DFT results

formula, space group, method, E_f [eV atom⁻¹]
Li2Ge2O5, Ccc2, SevenNet-0+D3(BJ) (machine-learned potential), -1.94